Calculations on rhombohedral Mg₄PdAu₂ (#166) with r2SCAN yield a ΔH_f of -0.6 eV per atom.
Calculations on monoclinic Ca₃EuBi₂Sb₄ (#8) with PET-OMat-S (machine-learned potential) yield a ΔH_f of -0.7 eV per atom.
Calculations on LuScO2 (R-3m) with PBEsol yield a ΔH_f of -3.0 eV per atom.
Calculations on cubic K₂PdH₆ (#225) with LAK yield a ΔH_f of -0.3 eV per atom.